Formula & Symmetry & Case & Functional & Remark & Result \\
\hline
Ba2Pt5Ga4 & Fmmm & Cd substituting for Ga, 1 in 12 & PET-OMat-S (machine-learned potential) & - & substitution energy 0.8 eV \\
VIr2Zn(110) & No. 123 & film 7.9 angstroms in thickness & r2SCAN & - & work function 5.0 eV \\
Sr2GeAs2 & P21/c & - & PBEsol & - & volume 27 Å³ per atom \\
HfZr3Ni4Ga2Sb2 & No. 5 & - & r2SCAN & - & volume 18 Å³ per atom \\
Mg5Rh4Pt & P4/mmm & (110) surface, 4.4 Å film & r2SCAN & - & mean distance to the nearest neighbour 2.633 Å; distance between the film's outermost nuclei 3.225 Å; shortest distance between two atoms 2.578 Å \\
Ba2IrNiZn6 & No. 166 & - & HSE06 & doubtful: it includes the strain energy of another functional's geometry & formation energy -0.3 eV per atom \\
CaAg2Se2(11-20) & No. 164 & film 6.4 angstroms in thickness & HSE06 & - & computed smallest direct gap 1.825 eV \\
Ca4AuZn(101) & No. 123 & film 10.5 angstroms in thickness & r2SCAN+D3(BJ)-ATM & - & density of states within about 0.2 eV of the Fermi level 0.914 states/eV per atom \\
Pd9Ag2Sn & No. 123 & Cd-for-Sn substitution, on 1 of 4 sublattice sites & r2SCAN & - & substitution energy 0.7 eV \\
YAuIn & P31m & neutral Y-on-In antisite, 27-atom cell & PBEsol & - & density of states within about 0.4 eV of the Fermi level 0.467 states/eV per atom \\
Sr2CdAl7 & No. 115 & - & HSE06 & - & density of states within about 0.4 eV of the Fermi level 0.213 states/eV per atom \\
Hf3Ti2Ge3 & P63/mcm & neutral Ge interstitial, 32-atom cell & LDA & - & density of states within about 0.4 eV of the Fermi level 0.558 states/eV per atom \\